formula  symmetry  system  functional  remark  formation enthalpy [eV]
hexagonal niobium disulfide  P6_3/mmc  neutral missing niobium atom, sulfur-rich, 24 atoms/cell  PBE+D3(BJ)  -  2.27
PtNi3Si4  R3  neutral Pt-on-Si antisite (next to 6 Ni, 1 Pt and 6 Si), 32-atom cell, from the pure elements  PET-MAD-S 1.6 (machine-learned potential)  -  -1.43
monoclinic W3MoS4Te4  Pm  neutral missing sulfur atom (site 4 of 4), 24-atom cell, chemical potentials of the pure elements  PBE+D3(BJ)  -  3.61
monoclinic Ga5AlN6  Cm  neutral missing gallium atom (site 1 of 5), 24-atom cell, chemical potentials of the pure elements  DFT-LDA  doubtful: it includes the strain energy of another functional's geometry  8.12
rhombohedral Sc2InAlO6  R3  neutral missing oxygen atom (site 1 of 2), 40-atom cell, chemical potentials of the pure elements  DFT (PBEsol)  -  5.61
orthorhombic TaNbMo2Al12  Pmmm  neutral missing aluminum atom (site 1 of 6), 32-atom cell, chemical potentials of the pure elements  DFT (PBEsol)  -  0.47
tetragonal BaSrNb2O6  P4/mmm  neutral missing oxygen atom (4-fold site), 30-atom cell, chemical potentials of the pure elements  SevenNet-0 (machine-learned potential)  -  5.97
hexagonal Ni3Zn2O8  P6_3mc  neutral missing zinc atom (4-fold site), 26-atom cell, chemical potentials of the pure elements  r2SCAN meta-GGA  -  5.53
scheelite strontium tungstate  -  neutral missing tungsten atom, 24-atom cell, chemical potentials of the pure elements  LAK  doubtful: it includes the strain energy of another functional's geometry  17.64
Sc2GaAlN4  P3m1  neutral N vacancy (next to 4 Sc), 32-atom cell, from the pure elements  DFT (PBEsol)  -  4.53
C15 CaAl2  Fd-3m  neutral Al vacancy, 24-atom cell, Al-rich  SevenNet-l3i5 (machine-learned potential)  -  1.01
trigonal SnSi2CGe2  P3m1  neutral missing tin atom, 24-atom cell, chemical potentials of the pure elements  DFT-LDA  doubtful: it includes the strain energy of another functional's geometry  3.96
gallium phosphide  -  neutral oxygen at an interstitial site, gallium-rich, 32 atoms/cell  MACE-MPA-0+D3(BJ) (machine-learned potential)  -  -1.23
FeSb2  I4/mcm  neutral Fe-on-Sb antisite, 24-atom cell, Fe-rich  MACE-MPA-0 (machine-learned potential)  -  0.62
TaMo  R-3m  neutral Mo-on-Ta antisite (next to 2 Mo and 6 Ta), 32-atom cell, Ta-rich  rev-vdW-DF2  doubtful: it includes the strain energy of another functional's geometry  -0.13
Ge7SeTe6  R3  neutral Ge-on-Te antisite (site 2 of 2), 28-atom cell, from the pure elements  MACE-MPA-0 (machine-learned potential)  -  1.13
rhombohedral GaAl3P3As  R3m  neutral missing phosphorus atom (next to 1 Al and 3 Ga), 32-atom cell, chemical potentials of the pure elements  DFT (PBE)  doubtful: it includes the strain energy of another functional's geometry  2.94
monoclinic HfZr4N5  C2/m  neutral missing zirconium atom (site 2 of 2), 30-atom cell, chemical potentials of the pure elements  DFT (PBE)  -  2.40
orthorhombic BC2N  Pmm2  neutral carbon antisite on the boron site, 32-atom cell, chemical potentials of the pure elements  DFT (PBE)  doubtful: it includes the strain energy of another functional's geometry  4.33
ScAl3O6  R3  neutral Al vacancy (site 2 of 3), 40-atom cell, from the pure elements  DFT (PBE)  -  11.25
rhombohedral Ga3AlP3As  R3m  neutral phosphorus antisite on the arsenic site, 32-atom cell, chemical potentials of the pure elements  SevenNet-l3i5 (machine-learned potential)  -  -0.22
NaLaNi4Si2  P-6m2  neutral La interstitial, 32-atom cell, from the pure elements  DFT (PBEsol)  -  -1.96
monoclinic Bi2Sb2Se3Te3  Cm  neutral missing antimony atom (site 2 of 2), 30-atom cell, chemical potentials of the pure elements  rVV10  -  2.27
cubic yttrium hexaboride  Pm-3m  neutral carbon at an interstitial site, yttrium-rich, 28 atoms/cell  MACE-MPA-0 (machine-learned potential)  -  2.98
CaGa2P2  P63/mmc  neutral Ga-on-P antisite, 30-atom cell, from the pure elements  DFT (PBE)  -  2.02
rhodium  -  neutral oxygen at an interstitial site, 27-atom cell, chemical potentials of the pure elements  r2SCAN meta-GGA  -  1.60
trigonal GeSi3  P3m1  neutral silicon antisite on the germanium site (site 3 of 3), silicon-rich, 48 atoms/cell  r2SCAN meta-GGA  doubtful: it includes the strain energy of another functional's geometry  0.08
cubic ScHfFe4  F-43m  neutral scandium antisite on the iron site, 24-atom cell, chemical potentials of the pure elements  DFT (PBEsol)  -  1.63
triclinic Al2AsSb  P1  neutral antimony antisite on the aluminum site (site 4 of 6), 24-atom cell, chemical potentials of the pure elements  MACE-MPA-0 (machine-learned potential)  -  1.29
silicon  -  neutral native silicon interstitial, 54-atom cell, chemical potentials of the pure elements  RPBE  doubtful: it includes the strain energy of another functional's geometry  3.87
tetragonal PtPdSi  I-4m2  neutral silicon antisite on the palladium site, 24-atom cell, chemical potentials of the pure elements  WC  doubtful: it includes the strain energy of another functional's geometry  1.79
tetragonal IrCoNiAl3  P4mm  neutral missing cobalt atom, 24-atom cell, chemical potentials of the pure elements  r2SCAN meta-GGA  doubtful: it includes the strain energy of another functional's geometry  1.35